First-principles data

formula & theory & remark & result \\
\hline
the gas-phase abstraction AlH(CH3)2 + OH → Al(CH3)2 + H2O & r2SCAN-D4//ωB97X-D3(BJ) & - & ΔH of reaction at 298 K -137.4 kJ mol⁻¹ \\
gas-phase reaction InMe3 + H2O → InMe2(OH) + CH4 & ωB97M(2)//PBE0-D3(BJ) & not checked against measurements & enthalpy change of the reaction at 298 K -73.2 kJ mol⁻¹ \\
addition reaction MoOCl$_{4}$ + BH$_{3}$ → MoH(BH$_{2}$O)Cl$_{4}$ in the gas phase & ωB97M-V//ωB97X-D3(BJ) & not checked against measurements; a species has a lower, rearranged form & ΔH of reaction at 298 K -36.2 kJ mol⁻¹; reaction Gibbs free energy (T = 100 °C, p = 1 bar) 8.1 kJ mol⁻¹; reaction Gibbs free energy (T = 200 °C, p = 1 bar) 20.6 kJ mol⁻¹; reaction Gibbs free energy (T = 300 °C, p = 1 bar) 33.1 kJ mol⁻¹; reaction Gibbs free energy (T = 400 °C, p = 1 bar) 45.4 kJ mol⁻¹ \\
gas-phase reaction Mo(OtBu)4 → Mo(OH)(OtBu)3 + Me2C=CH2 & ωB97M(2)//PBE0-D3(BJ) & not checked against measurements; a ground state's spin is unsure & enthalpy change of the reaction at 298 K 85.1 kJ mol⁻¹ \\
the gas-phase reaction Mo(EtCp)2H2 + NH3 → Mo(EtCp)H2(NH2) + EtCpH & PBE0-D3(BJ) & not checked against measurements & enthalpy change of the reaction at 298 K 219.2 kJ mol⁻¹; entropy of reaction, ΔS$_{rxn}$ (T = 298 K, P = 1 bar) 71 J/(mol K) \\
gas-phase reaction TiCl3(NHtBu) → TiCl3(NH2) + Me2C=CH2 & ωB97M-V//PBE0-D3(BJ) & not checked against measurements & enthalpy change of the reaction at 298 K 81.2 kJ mol⁻¹; reaction Gibbs energy, Δ$_{r}$G, at T = 298 K and p = 1 bar 24 kJ mol⁻¹; reaction Gibbs energy, Δ$_{r}$G, at T = 500 K and p = 1 bar -17 kJ mol⁻¹; reaction Gibbs energy, Δ$_{r}$G, at T = 700 K and p = 1 bar -58 kJ mol⁻¹ \\
gas-phase reaction SiH3(vinyl) → SiH4 + C2H2 & ωB97M(2)//PBE0-D3(BJ) & not checked against measurements & enthalpy change of the reaction at 298 K 168.8 kJ mol⁻¹ \\
gas-phase reaction WOCl4 + HF → WOFCl3 + HCl & r2SCAN-D4//PBE0-D3(BJ) & - & enthalpy change of the reaction at 298 K -26.2 kJ mol⁻¹ \\